Simulation summary

Task: estimate the r²SCAN result for DyNi2B2 [C2/c].
Answer: incompressibility 175 GPa

Task: estimate the r²SCAN result for Hf3NbC4 [R-3m].
Answer: incompressibility 262 GPa

Q: What does r²SCAN+U give for SrMg6MnO8 (strontium magnesium manganese oxide) [#123]?
A: The incompressibility is 144 GPa.

Q: What does r²SCAN give for Sc3ZrN3 (scandium zirconium nitride) [#12]?
A: The incompressibility is 165 GPa.

Task: estimate the r²SCAN+rVV10 result for CoNbO4 (cobalt niobium oxide) [#109].
Answer: incompressibility 245 GPa

Task: estimate the r²SCAN+rVV10 result for Ba10Ge7O3 [#187].
Answer: incompressibility 41 GPa

Task: estimate the r²SCAN+rVV10 result for Cs2MgInBr6 [Fm-3m].
Answer: incompressibility 28 GPa

Q: What does r²SCAN+rVV10 give for TlGeF3 [#1]?
A: The incompressibility is 15 GPa.